PBEsol gives the band of the Si-N stretch of NH2 bonded to Si (mixed with the motion of the slab's own bonds; 3 modes per cell) at the reacting site after the step N-H* + Hf(MeCp)2Me(OMe) → N-Hf(MeCp)2(OMe)* + CH4 on NH₂/NH-terminated β-Si₃N₄(0001) (6.0 NH₂ nm⁻², 6.0 NH nm⁻²) (1.5 nm² cell) (remark: not checked against measurements; the product may have lower forms; rough, from few k-points) a sum of the two in-plane components of the infrared intensity per cell of 230 km/mol.

r2SCAN molecular dynamics predicts that the recoil ejection of H2O from the surface of trigonal α-quartz SiO₂ (0001), bare and siloxane-reconstructed, then loaded with HF at 7.0 per square nanometre (kick along the outward normal to the group H2O as a whole, which has no covalent bonds to the surface and whose O lies 0.60 Å below the highest atom, 1.44 nm² cell at 0 K, one trajectory after a recoil of 0.8502 eV) (remark: may be off, as the trajectory didn't conserve energy well) has a pull-back force on H₂O at 17.8 fs of 0.36 eV/Å, a pull-back force on H₂O at 37.3 fs of 0.37 eV/Å, a pull-back force on H₂O at 59.8 fs of 0.25 eV/Å and a pull-back force on H₂O at 85.3 fs of 0.13 eV/Å.